TaWGe (space group P31m), niobium at the tantalum position, 1/9 substitution / r²SCAN / ΔE_sub: -0.18 eV
Ca3Ag8 (space group Im-3m), palladium at the silver position (6-fold site), 1/32 substitution / r²SCAN+D3(BJ)+SOC / ΔE_sub: -0.56 eV
L12 TiAl3, magnesium at the titanium position, 1/8 substitution / r²SCAN+SOC / ΔE_sub: 1.87 eV
Nb3Si2 (space group P4/mbm), scandium at the niobium position (6-fold site), 1/18 substitution / HSE06 / ΔE_sub: -0.30 eV
Ti5Pt3Ni2Ge5 (space group C2), gallium at the germanium position (site 1 of 3), 1/10 substitution / PBEsol / ΔE_sub: 0.76 eV
YPd5Al2 (space group Fmmm), gallium at the aluminum position, 1/8 substitution / PET-OMat-S (machine-learned potential) / ΔE_sub: 0.64 eV
SbSeCl (space group R-3m), germanium at the antimony position, 1/8 substitution / LDA (remark: doubtful: it includes the strain energy of another functional's geometry) / ΔE_sub: 0.54 eV
La3Sn4Bi (space group I4/mcm), Ge substituting for Bi, 1 in 4 / PBEsol / ΔE_sub: -0.03 eV
Ga3PAsSb (space group P3m1), germanium at the phosphorus position (site 1 of 2), 1/8 substitution / r²SCAN / ΔE_sub: 0.82 eV
InGa6P7 (space group P1), Ge substituting for P (site 4 of 4), 1 in 21 / SOGGA (remark: doubtful: it includes the strain energy of another functional's geometry) / ΔE_sub: 1.54 eV
CaLa3Ti4O12 (space group Pm), fluorine at the oxygen position (site 7 of 8), 1/24 substitution / r²SCAN+D3(BJ)-ATM / ΔE_sub: 1.11 eV
CaYO2Cl (space group C2/m), bromine at the chlorine position, 1/6 substitution / r²SCAN / ΔE_sub: 0.39 eV
Sn6SiO8 (space group I-4m2), tungsten at the tin position, 1/12 substitution / PBEsol / ΔE_sub: 3.85 eV
stannite-type Cu2HgSiTe4, bismuth at the copper position, 1/8 substitution / LDA (remark: doubtful: it includes the strain energy of another functional's geometry) / ΔE_sub: 2.47 eV
MnPd6In (space group P4/mmm), Pb substituting for In, 1 in 4 / r²SCAN / ΔE_sub: 0.73 eV
orthorhombic SrSnO3 (space group Pnma), lutetium at the strontium position, 1/8 substitution / r²SCAN+D3(BJ) (remark: doubtful: it includes the strain energy of another functional's geometry) / ΔE_sub: 0.18 eV
Y3AlN (space group Pm-3m), tin at the aluminum position, 1/8 substitution / MACE-MPA-0 (machine-learned potential) / ΔE_sub: -0.84 eV
HfCo6Ge4Si2 (space group P312), lead at the germanium position (site 1 of 3), 1/12 substitution / PET-OMAD-S (machine-learned potential) / ΔE_sub: 2.92 eV
RbAg2PS2Se2 (space group C2), lead at the silver position, 1/8 substitution / r²SCAN / ΔE_sub: 0.68 eV
VB2 (space group P-3m1), tellurium at the boron position, 1/36 substitution / LDA (remark: doubtful: it includes the strain energy of another functional's geometry) / ΔE_sub: 11.49 eV
Ca4O3F2 (space group C2/m), sulfur at the oxygen position (6-fold site), 1/9 substitution / r²SCAN / ΔE_sub: 2.57 eV
La3Y12Sc (space group P4/mmm), gadolinium at the lanthanum position (site 2 of 2), 1/6 substitution / PBEsol / ΔE_sub: -0.09 eV
TiV8Mo3 (space group P3m1), tantalum at the molybdenum position (next to 3 Mo, 1 Ti and 12 V), 1/9 substitution / PBEsol / ΔE_sub: -0.46 eV
CuFeCoGe2 (space group P2/c), lithium at the copper position, 1/6 substitution / SevenNet-l3i5 (machine-learned potential) / ΔE_sub: -0.36 eV
Li2Ti6O13 (space group C2/m), tantalum at the titanium position (site 2 of 3), 1/12 substitution / SevenNet-l3i5+D3(BJ) (machine-learned potential) / ΔE_sub: 0.71 eV
La2Ni2Ga (space group C2/c), Zn substituting for Ga, 1 in 6 / PBEsol / ΔE_sub: 0.67 eV
MgPb2Se3 (space group P-3m1), chlorine at the selenium position (site 3 of 4), 1/18 substitution / SevenNet-l3i5 (machine-learned potential) / ΔE_sub: -0.72 eV
Y4AsP2 (space group P21/m), zirconium at the yttrium position (next to 4 P), 1/16 substitution / r²SCAN / ΔE_sub: 1.07 eV
GaAl6P3As4 (space group C2/m), Zn substituting for Al (next to 5 As and 1 P), 1 in 18 / PET-OMAD-S (machine-learned potential) / ΔE_sub: 0.66 eV
TiGa6 (space group P63/mmc), niobium at the titanium position, 1/6 substitution / LDA (remark: doubtful: it includes the strain energy of another functional's geometry) / ΔE_sub: 0.60 eV
IrGe4 (space group P3121), Sb substituting for Ir, 1 in 6 / r²SCAN+SOC (remark: doubtful: it includes the strain energy of another functional's geometry) / ΔE_sub: 3.75 eV
Sc2MnTeO8 (space group Cmmm), V substituting for Te, 1 in 4 / PBEsol / ΔE_sub: -2.71 eV